DFT results

- substitutional Zr on the Ti site in amorphous Ti42Si8N50, mean over sites: RPBE on r²SCAN geometries (remark: not checked against measurements; a learned potential made the glass; sites were chosen for an easy hop of the host's atom) energy gained on bringing a Ti vacancy from far away to a neighbouring site 0.02 eV, hopping barrier to a neighbouring vacant Ti site 0.73 eV
- substitutional Li on the Ti site in amorphous TiB2, mean over sites: RPBE on r²SCAN geometries (remark: not checked against measurements; a learned potential made the glass; sites were chosen for an easy hop of the host's atom) energy gained on bringing a Ti vacancy from far away to a neighbouring site 0.00 eV
- substitutional Au on the Ti site in amorphous Ti35Al15N50, mean over sites: DFT (r2SCAN) (remark: not checked against measurements; a learned potential made the glass; some hops differ from the host atom's; only 1 site gave a value; sites were chosen for an easy hop of the host's atom) energy gained on bringing a Ti vacancy from far away to a neighbouring site -0.23 eV, vacancy-assisted diffusion activation energy measured from the Ti self-diffusion value (difference of migration barriers, less the binding to the vacancy) 0.17 eV
- substitutional Mg on the Ti site in amorphous TiSi, mean over sites: PBEsol on r²SCAN geometries (remark: not checked against measurements; a learned potential made the glass; sites were chosen for an easy hop of the host's atom) energy gained on bringing a Ti vacancy from far away to a neighbouring site 0.09 eV